First-principles data

Task: estimate the HSE06 hybrid DFT result for SiGe (space group R3) (at 7.5 GPa).
Answer: DOS within ~0.2 eV of EF 0.060 states/eV per atom

Task: estimate the DFT (PBEsol) result for SrAl2Te4 (space group I422, tetragonal).
Answer: theoretical smallest direct gap 1.509 eV

Task: estimate the r2SCAN+rVV10 result for PbZnTe2 (space group P3m1).
Answer: cell length a 4.329 Å, lattice parameter c 16.93 Å, mass per unit volume 6.379 g/cm^3 and ⟨dNN⟩ 2.756 Å

Task: estimate the HSE06 hybrid DFT result for GaAl5N5P (space group P3m1, trigonal).
Answer: theoretical E_gap 0.00 eV

Task: estimate the DFT (PBEsol) result for M'-YTaO4 (space group P2/c, monoclinic) (+1.5% shear deformation between [010] and [100]) (remark: without LO-TO splitting).
Answer: highest optical phonon frequency at Γ 801 1/cm
When unstrained YTaO4 (M' (modified monoclinic), P2/c) is measured, the highest zone-centre phonon is 818 cm⁻¹ (powder, Raman-active modes only, Raman spectroscopy).

Q: What does r2SCAN+D3(BJ) give for BiAsSe (space group C2/m, monoclinic) (at 0.5 gigapascals)?
A: The volume is 27.1 Å³ per atom.

Q: What does SG4 give for K6O2S (space group P-31m, trigonal) (at 1.5 gigapascals)?
A: The volume is 28.2 Å³ per atom.

Q: What does DFT (PBEsol) give for Na2Li4AcScP4 (space group C2/m, monoclinic)?
A: The formation energy is -0.83 eV per atom.

Task: estimate the DFT (PBEsol) result for Mg3Y2Sc (space group P4/mmm, tetragonal).
Answer: bulk resistivity at room temperature 49.7 μΩ cm

Q: What does r2SCAN meta-GGA give for WCoPt (space group Imm2, orthorhombic)?
A: The longest Pt bond length in the first coordination shell is 2.716 Å.

Q: What does DFT (PBEsol) give for ZnCdSn2P3As (space group P1, triclinic) ((001)-plane biaxial strain: +1%)?
A: The volume is 24.5 Å³ per atom.

Task: estimate the r2SCAN meta-GGA result for LiBr2 (space group P-1, triclinic) (remark: without LO-TO splitting).
Answer: highest optical phonon frequency at Γ 301 1/cm